Simulation summary

| Crystal | Symmetry | Functional | Calculated band gap [eV] | expt. |
|---|---|---|---|---|
| Ag2HgS4Sn | I-42m, no. 121 | r²SCAN | 0.29 | Ag2HgS4Sn (wurtzite-stannite, Pmn21): band gap 1.32 eV |
| Al31Sn16BiTe16 | P2 | HSEsol | 1.13 | - |